DFT results

PBEsol on r²SCAN+rVV10 geometries run on a (001) superlattice of rock-salt SrO and BaO, 3 and 1 cation planes in turn, stress-free, space group P4/mmm, pseudocubic axes a ≤ b (remark: not checked against measurements) finished: mean Born effective charge of Sr along a = 2.43 e, mean Born effective charge of Sr along b = 2.43 e, mean Born effective charge of Sr along c = 2.50 e, mean Born effective charge of Ba along a = 2.89 e, mean Born effective charge of Ba along b = 2.89 e, mean Born effective charge of Ba along c = 2.55 e
PBEsol on r²SCAN+rVV10 geometries run on anatase TiO2:Sr,Ta (1 Sr and 2 Ta at Ti sites, 16-formula-unit cell), lowest-energy configuration found, zero stress, space group C2, axes of the ideal anatase cell with a ≤ b (remark: not checked against measurements) finished: mean Born effective charge of Sr along a = 2.65 e, mean Born effective charge of Sr along b = 2.65 e, mean Born effective charge of Sr along c = 2.75 e, mean Born effective charge of O along a = -3.10 e, mean Born effective charge of O along b = -3.10 e, mean Born effective charge of O along c = -2.71 e
PBEsol on r²SCAN+rVV10 geometries run on Ruddlesden–Popper (RP) compound Sr5Ti4O13, (001) film at +2% biaxial strain, space group Cmc21, the ideal Ruddlesden-Popper cell's axes a ≤ b (remark: not checked against measurements) finished: mean Born effective charge of Sr along a = 2.50 e, mean Born effective charge of Sr along b = 2.50 e, mean Born effective charge of Sr along c = 2.64 e, mean Born effective charge of Ti along a = 6.36 e, mean Born effective charge of Ti along b = 6.36 e, mean Born effective charge of Ti along c = 6.40 e
PBEsol on r²SCAN+rVV10 geometries run on Ruddlesden–Popper (RP) compound Sr3Ti2O7, (001) film clamped to the lattice of SrVO3, space group Ccce, the ideal Ruddlesden-Popper cell's axes a ≤ b (remark: not checked against measurements) finished: mean Born effective charge of Sr along a = 2.45 e, mean Born effective charge of Sr along b = 2.45 e, mean Born effective charge of Sr along c = 2.67 e, mean Born effective charge of Ti along a = 7.28 e, mean Born effective charge of Ti along b = 7.28 e, mean Born effective charge of Ti along c = 5.60 e
PBEsol on r²SCAN+rVV10 geometries run on superlattice of alternating (110) layers of perovskite SrTiO3 and BaTiO3, 3 and 1 cation planes in turn, stress-free, space group Pm, pseudocubic axes a ≤ b (remark: not checked against measurements) finished: mean Born effective charge of Sr along a = 2.58 e, mean Born effective charge of Sr along b = 2.58 e, mean Born effective charge of Sr along c = 2.56 e, mean Born effective charge of Ba along a = 2.74 e, mean Born effective charge of Ba along b = 2.74 e, mean Born effective charge of Ba along c = 2.77 e
PBEsol on r²SCAN+rVV10 geometries run on C-substituted perovskite SrTiO3 (1 C on Ti sites per 4 formula units), stress-free, space group P1, pseudocubic axes a ≤ b ≤ c (remark: not checked against measurements) finished: mean Born effective charge of Sr along a = 2.58 e, mean Born effective charge of Sr along b = 2.58 e, mean Born effective charge of Sr along c = 2.55 e, mean Born effective charge of C along a = 2.53 e, mean Born effective charge of C along b = 2.93 e, mean Born effective charge of C along c = 2.10 e
PBEsol on r²SCAN+rVV10 geometries run on perovskite-phase SrTiO3, (111) film at +1% biaxial strain, space group Cc, pseudocubic axes a ≤ b ≤ c (remark: not checked against measurements) finished: mean Born effective charge of Sr along a = 2.55 e, mean Born effective charge of Sr along b = 2.55 e, mean Born effective charge of Sr along c = 2.55 e, mean Born effective charge of Ti along a = 6.87 e, mean Born effective charge of Ti along b = 6.98 e, mean Born effective charge of Ti along c = 6.94 e
PBEsol on r²SCAN+rVV10 geometries run on Ruddlesden-Popper-type Sr2TiO4 with lead substituting for 1 of the strontium atoms in 4 formula units, stress-free, space group Cm, the ideal Ruddlesden-Popper cell's axes a ≤ b (remark: not checked against measurements) finished: mean Born effective charge of Sr along a = 2.39 e, mean Born effective charge of Sr along b = 2.40 e, mean Born effective charge of Sr along c = 2.74 e, mean Born effective charge of Pb along a = 3.33 e, mean Born effective charge of Pb along b = 3.18 e, mean Born effective charge of Pb along c = 3.51 e
PBEsol on r²SCAN+rVV10 geometries run on perovskite-type SrTiO3 with 2 Ta on the Ti sublattice and 1 vacancy on the Sr sublattice per 4 formula units, most stable configuration found, fully relaxed, C2 symmetry, pseudocubic a ≤ b ≤ c (remark: not checked against measurements; its symmetry isn't settled) finished: mean Born effective charge of Sr along a = 2.50 e, mean Born effective charge of Sr along b = 2.53 e, mean Born effective charge of Sr along c = 2.50 e, mean Born effective charge of Ti along a = 7.36 e, mean Born effective charge of Ti along b = 7.31 e, mean Born effective charge of Ti along c = 7.40 e
PBEsol on r²SCAN+rVV10 geometries run on perovskite SrTiO3 with 1 Zr for Ti in 8 formula units, stress-free, space group R3, pseudocubic axes a ≤ b ≤ c (remark: not checked against measurements) finished: mean Born effective charge of Sr along a = 2.54 e, mean Born effective charge of Sr along b = 2.54 e, mean Born effective charge of Sr along c = 2.54 e, mean Born effective charge of Ti along a = 6.64 e, mean Born effective charge of Ti along b = 6.64 e, mean Born effective charge of Ti along c = 6.64 e
PBEsol on r²SCAN+rVV10 geometries run on perovskite-phase SrTiO3, (111) film clamped to the lattice of SrMoO3, space group Cc, pseudocubic axes a ≤ b ≤ c (remark: not checked against measurements; functionals give different space groups) finished: mean Born effective charge of Sr along a = 2.55 e, mean Born effective charge of Sr along b = 2.55 e, mean Born effective charge of Sr along c = 2.55 e, mean Born effective charge of Ti along a = 6.66 e, mean Born effective charge of Ti along b = 6.78 e, mean Born effective charge of Ti along c = 6.81 e
PBEsol on r²SCAN+rVV10 geometries run on Ruddlesden–Popper (RP) compound Sr4Ti3O10, (001) film at 0% biaxial strain, space group Cmce, the ideal Ruddlesden-Popper cell's axes a ≤ b (remark: not checked against measurements; its symmetry isn't settled) finished: mean Born effective charge of Sr along a = 2.47 e, mean Born effective charge of Sr along b = 2.47 e, mean Born effective charge of Sr along c = 2.67 e, mean Born effective charge of Ti along a = 7.14 e, mean Born effective charge of Ti along b = 7.14 e, mean Born effective charge of Ti along c = 6.19 e
PBEsol on r²SCAN+rVV10 geometries run on Ruddlesden-Popper-type Sr2TiO4 with calcium substituting for 1 of the strontium atoms in 4 formula units, stress-free, space group Cm, the ideal Ruddlesden-Popper cell's axes a ≤ b (remark: not checked against measurements) finished: mean Born effective charge of Sr along a = 2.37 e, mean Born effective charge of Sr along b = 2.37 e, mean Born effective charge of Sr along c = 2.72 e, mean Born effective charge of Ca along a = 2.38 e, mean Born effective charge of Ca along b = 2.36 e, mean Born effective charge of Ca along c = 2.68 e
PBEsol on r²SCAN+rVV10 geometries run on perovskite SrTiO3 with 1 Zn_Ti and 2 Ta_Ti substitutions in 8 formula units, most stable configuration found, fully relaxed, P1 symmetry, pseudocubic a ≤ b ≤ c (remark: not checked against measurements; its symmetry isn't settled) finished: mean Born effective charge of Sr along a = 2.54 e, mean Born effective charge of Sr along b = 2.54 e, mean Born effective charge of Sr along c = 2.64 e, mean Born effective charge of Ti along a = 6.61 e, mean Born effective charge of Ti along b = 6.62 e, mean Born effective charge of Ti along c = 6.44 e
PBEsol on r²SCAN+rVV10 geometries run on Hf-substituted perovskite SrTiO3 (1 Hf on Ti sites per 4 formula units), epitaxial (110) film, +2% in-plane biaxial strain, P1 symmetry, axes a_pc ≤ b_pc (remark: not checked against measurements; for one orientation of the dopants) finished: mean Born effective charge of Sr along a = 2.52 e, mean Born effective charge of Sr along b = 2.51 e, mean Born effective charge of Sr along c = 2.60 e, mean Born effective charge of Hf along a = 6.35 e, mean Born effective charge of Hf along b = 6.43 e, mean Born effective charge of Hf along c = 6.37 e
PBEsol on r²SCAN+rVV10 geometries run on perovskite cell of 8 SrTiO3 units with co-substitution of 1 Ti by Mg and 2 Sr by La, most stable configuration found, fully relaxed, P1 symmetry, pseudocubic a ≤ b ≤ c (remark: not checked against measurements) finished: mean Born effective charge of Sr along a = 2.52 e, mean Born effective charge of Sr along b = 2.61 e, mean Born effective charge of Sr along c = 2.64 e, mean Born effective charge of La along a = 4.32 e, mean Born effective charge of La along b = 4.05 e, mean Born effective charge of La along c = 4.17 e